Q: What does LAK on r²SCAN geometries give for an O atom (bonded to 1 In and 2 Ga; 2.95 Å from the defect) at an O vacancy holding one H (charge -1; as H on metal; the missing O was bonded to 2 In and 1 Ga; nearest metals Ga at 1.7 Å, In at 2.6 Å, Ga at 3.2 Å, Zn at 3.3 Å and In at 3.5 Å) in amorphous InGaZnO4 of low density (4.75 g/cm³) (remark: such values missed their lab check; a learned potential made the glass; it may ionize in a larger cell; metals trap two of the electrons, and in HSE06 such forms are almost never as stable as charge +1)?
A: The C_Q (e²qQ/h) of ¹⁷O is 5.04 MHz.